DFT results

r²SCAN gives a single F-for-O substitution in an amorphous oxide with cation composition In:Ga:Zn = 1:3:2 (remark: a learned potential made the glass; not checked against measurements) a standard deviation over sites of the Fermi level, counted upwards from the conduction band minimum, at which the ion takes two electrons and parts into a neutral O vacancy and a distant ion (charge +1) of 0.20 eV.